Task: estimate the rev-vdW-DF2 result for the band of the bend of OH bonded to Si (mixed with the motion of the slab's own bonds; the higher in wavenumber of 2 such; one mode per cell) at the reacting site before the step O-H* + Si(nPr)Cl3 → O-Si(nPr)Cl2* + HCl on α-cristobalite SiO2(101) with 4.9 single silanols per nm² (1.6 nm² cell) (remark: not checked against measurements).
Answer: infrared intensity I_⊥ (per cell, field perpendicular to the surface plane) 13 km/mol

Task: estimate the PBEsol result for the band of the bend of GeH bonded to Ge and two Si (4 modes per cell) at the reacting site after the step Cl* + H* → HCl(g) (with one atom from each of two neighbouring top atoms that aren't dimerised (GeH-Cl and GeH-H); each site atom also has an outer H) on Si(001)-(2×1) slab with the remaining surface sites passivated by hydrogen (supercell cross-section 2.4 nm²) (remark: not checked against measurements; the product may have lower forms).
Answer: infrared intensity I_⊥ (per cell, field perpendicular to the surface plane) 0.1 km/mol